PBE predicts that Co1 Nb1 Te2 (space group Cmce) (element: Nb) has a Nb EFG Vzz of 9.55 10²¹ V/m², a Nb quadrupolar asymmetry parameter ηQ of 0.11, a quadrupole coupling of ⁹³Nb of 73.86 MHz and a highest ⁹³Nb NQR frequency of 12.30 MHz.